Simulation summary

r2SCAN gives rhombohedral Eu2 O8 Sr1 V2 [No. 166] a spin splitting between the valence band edges of 3.67 eV and a spin splitting between the conduction band edges of 0.26 eV.
r²SCAN+rVV10 gives rhombohedral K3 Pa1 S8 Y3 [No. 166] a spin splitting between the valence band edges of 2.29 eV and a spin splitting between the conduction band edges of 0.09 eV.
r²SCAN+U predicts that monoclinic Ag1 Ce1 O12 P4 [No. 14] has a spin splitting between the valence band edges of 1.72 eV and a spin splitting between the conduction band edges of 0.60 eV.
r²SCAN+U predicts that triclinic Cr3 Mn3 O16 Te2 [No. 1] has a spin splitting between the valence band edges of 1.75 eV and a spin splitting between the conduction band edges of 1.23 eV.
r2SCAN gives monoclinic Mn1 Na3 S6 Y2 [No. 12] a spin splitting between the valence band edges of 0.67 eV and a spin splitting between the conduction band edges of 1.54 eV.
r²SCAN+U gives orthorhombic Cr1 F6 Ra2 [No. 64] a spin splitting between the valence band edges of 4.37 eV and a spin splitting between the conduction band edges of 0.15 eV.
r²SCAN+U+rVV10 gives orthorhombic Br2 Cr1 Fe1 O2 [No. 25] a spin splitting between the valence band edges of 0.26 eV and a spin splitting between the conduction band edges of 0.05 eV.
r²SCAN+U gives triclinic Co3 La4 Ni1 O12 [No. 2] a spin splitting between the valence band edges of 0.42 eV and a spin splitting between the conduction band edges of 0.02 eV.